First-principles data

Crystal; Symmetry; Case; Functional; Remark; Result
rhombohedral OSiTi2; R3m, #160; -; N12; -; "density of electronic states g(E) within roughly 0.2 eV on either side of the Fermi level 0.698 states/eV per atom; average vF 2.407 10⁵ m/s"
Pt3SSe2Te3; P3m1; -; LDA; doubtful; density of electronic states g(E) within roughly 0.2 eV on either side of the Fermi level 0.370 states/eV per atom
tetragonal Pd5RhV2; I4/mmm, #139; -; GGA-PBEsol; -; "density of electronic states g(E) within roughly 0.2 eV on either side of the Fermi level 1.125 states/eV per atom; electron spin polarization in an energy window around EF 74.14 %; G_VRH 103.5 GPa; VRH-averaged elastic modulus E 269.2 GPa; C11 391.4 GPa; C12 111.2 GPa"
cubic PdSbSn; F-43m, #216; same cell size and shape as NiSnSb; sX-LDA; -; "density of electronic states g(E) within roughly 0.2 eV on either side of the Fermi level 0.496 states/eV per atom; average vF 8.499 10⁵ m/s"
tetragonal BiZr2; I4/mmm, #139; -; WC; -; density of electronic states g(E) within roughly 0.2 eV on either side of the Fermi level 0.828 states/eV per atom
trigonal AuCu2Sn2; P3m1, #156; -; r2SCAN+SOC; -; density of electronic states g(E) within roughly 0.2 eV on either side of the Fermi level 0.367 states/eV per atom
orthorhombic CoCuTi2; Imm2, #44; same cell size and shape as CoCuAl2; HSE06; -; "density of electronic states g(E) within roughly 0.2 eV on either side of the Fermi level 0.578 states/eV per atom; average vF 3.695 10⁵ m/s"
orthorhombic InPt2Y2; Immm, #71; -; mBEEF; -; density of electronic states g(E) within roughly 0.2 eV on either side of the Fermi level 0.521 states/eV per atom
tetragonal CuTiZr2; P4/mmm, #123; -; WC; -; "density of electronic states g(E) within roughly 0.2 eV on either side of the Fermi level 0.783 states/eV per atom; average vF 3.103 10⁵ m/s"
tetragonal SiTaTi; I4/mmm, #139; -; MS0; -; density of electronic states g(E) within roughly 0.2 eV on either side of the Fermi level 0.541 states/eV per atom
tetragonal Al2Si; P4/nmm, #129; -; LDA+SOC; -; density of electronic states g(E) within roughly 0.2 eV on either side of the Fermi level 0.416 states/eV per atom
tetragonal AlCuRh2; P4mm, #99; -; GGA-PBEsol; -; "density of electronic states g(E) within roughly 0.2 eV on either side of the Fermi level 0.889 states/eV per atom; average vF 2.989 10⁵ m/s; G_VRH 77.78 GPa; VRH-averaged elastic modulus E 207.4 GPa; C11 267.6 GPa; C12 158.6 GPa"
cubic GaMg3; Pm-3m, #221; -; r²SCAN; -; "density of electronic states g(E) within roughly 0.2 eV on either side of the Fermi level 0.363 states/eV per atom; average vF 10.44 10⁵ m/s; polarization-averaged intraband plasma energy 7.849 eV; bulk resistivity × MFP, directional mean 9.238 10⁻¹⁶ Ω m²"
tetragonal Ru2Ti3W; P4/mmm, #123; -; GGA-PBEsol; -; "density of electronic states g(E) within roughly 0.2 eV on either side of the Fermi level 0.577 states/eV per atom; G_VRH 98.29 GPa; VRH-averaged elastic modulus E 257.3 GPa; C11 377.3 GPa; C12 161.0 GPa; C13 144.2 GPa"
PtPdAgGa; P4mm; -; r²SCAN; -; "density of electronic states g(E) within roughly 0.2 eV on either side of the Fermi level 0.259 states/eV per atom; average vF 9.491 10⁵ m/s; polarization-averaged intraband plasma energy 6.784 eV; unscreened plasma energy in the basal plane 6.363 eV; c-axis Drude plasma frequency 7.555 eV; bulk resistivity × MFP, directional mean 11.55 10⁻¹⁶ Ω m²"
tetragonal LaZn4; I4/mmm, #139; same cell size and shape as LaAu4; r²SCAN; -; "density of electronic states g(E) within roughly 0.2 eV on either side of the Fermi level 0.324 states/eV per atom; polarization-averaged intraband plasma energy 4.671 eV; unscreened plasma energy in the basal plane 4.580 eV; c-axis Drude plasma frequency 4.849 eV; bulk resistivity × MFP, directional mean 18.14 10⁻¹⁶ Ω m²; (ρλ)_ab 19.11 10⁻¹⁶ Ω m²"
NiAs-type ScTe; -; -; LDA; -; density of electronic states g(E) within roughly 0.2 eV on either side of the Fermi level 0.783 states/eV per atom
orthorhombic In3IrLa4; Pmm2, #25; -; LDA; -; density of electronic states g(E) within roughly 0.2 eV on either side of the Fermi level 1.074 states/eV per atom
tetragonal CuGe2LaRh; I-4m2, #119; -; GGA-PBEsol; -; "density of electronic states g(E) within roughly 0.2 eV on either side of the Fermi level 0.705 states/eV per atom; G_VRH 40.38 GPa; VRH-averaged elastic modulus E 108.7 GPa; C11 175.6 GPa; C12 72.21 GPa; C13 101.2 GPa"
cubic In2LiRu; Fm-3m, #225; -; vdW-DF; -; "density of electronic states g(E) within roughly 0.2 eV on either side of the Fermi level 0.544 states/eV per atom; average vF 6.080 10⁵ m/s"
Rh2PtAl; P4/mmm; -; N12; -; "density of electronic states g(E) within roughly 0.2 eV on either side of the Fermi level 0.782 states/eV per atom; average vF 4.347 10⁵ m/s"
HfCuGa; Immm; -; GGA-PBEsol; -; "density of electronic states g(E) within roughly 0.2 eV on either side of the Fermi level 0.655 states/eV per atom; polarization-averaged intraband plasma energy 4.355 eV; bulk resistivity × MFP, directional mean 11.97 10⁻¹⁶ Ω m²"
Ta2Co; I4/mcm; -; HSE06; -; density of electronic states g(E) within roughly 0.2 eV on either side of the Fermi level 0.652 states/eV per atom
IrRu; R-3m; -; LDA; -; "density of electronic states g(E) within roughly 0.2 eV on either side of the Fermi level 0.876 states/eV per atom; average vF 7.210 10⁵ m/s; polarization-averaged intraband plasma energy 10.09 eV; unscreened plasma energy in the basal plane 10.26 eV; c-axis Drude plasma frequency 9.730 eV; bulk resistivity × MFP, directional mean 3.957 10⁻¹⁶ Ω m²"
trigonal MoSi2Ti3; P-3m1, #164; same cell size and shape as Ti3MoAl2; r²SCAN; -; "density of electronic states g(E) within roughly 0.2 eV on either side of the Fermi level 0.732 states/eV per atom; polarization-averaged intraband plasma energy 3.333 eV; unscreened plasma energy in the basal plane 2.909 eV; c-axis Drude plasma frequency 4.051 eV; bulk resistivity × MFP, directional mean 14.23 10⁻¹⁶ Ω m²; (ρλ)_ab 17.59 10⁻¹⁶ Ω m²"
trigonal TaV5; P-3m1, #164; -; BEEF-vdW; -; density of electronic states g(E) within roughly 0.2 eV on either side of the Fermi level 1.706 states/eV per atom
orthorhombic Ni4SiY; Cmmm, #65; -; HISS; -; density of electronic states g(E) within roughly 0.2 eV on either side of the Fermi level 0.390 states/eV per atom
tetragonal P3Sc4Se; I4/mmm, #139; -; r²SCAN; -; density of electronic states g(E) within roughly 0.2 eV on either side of the Fermi level 0.229 states/eV per atom
ScSi2; Cmcm; -; optB86b-vdW; -; density of electronic states g(E) within roughly 0.2 eV on either side of the Fermi level 0.390 states/eV per atom
tetragonal Hf2Pb; I4/mcm, #140; -; r2SCAN+SOC; -; density of electronic states g(E) within roughly 0.2 eV on either side of the Fermi level 0.361 states/eV per atom
tetragonal MoNTi; P4/nmm, #129; -; WC; -; density of electronic states g(E) within roughly 0.2 eV on either side of the Fermi level 0.617 states/eV per atom
tetragonal CScY2Zn; P4/mmm, #123; -; OFR2; -; density of electronic states g(E) within roughly 0.2 eV on either side of the Fermi level 0.850 states/eV per atom